First-principles data

1. a-SiO₂ with 4.1 F/nm², etch step (*O)SiF3 + CF3(g) → *OCF3 + SiF3(g) (CF3• breaking the last Si-O back bond, from the O side; once the site has reacted with 2 HF), at a site where one Si atom starts bonded to F at 1.56, F at 1.57, F at 1.57, O at 1.60 Å, 1.45 nm² cell: RPBE//r2SCAN+rVV10 (remark: not checked against measurements; one patch of a glass that a learned potential made; one site of one small amorphous model; the surface is metastable, as it has a lower form) adsorption energy of the reactant in the initial state, negative when bound 0.23 eV, ΔE (separated reactants → separated products) 1.16 eV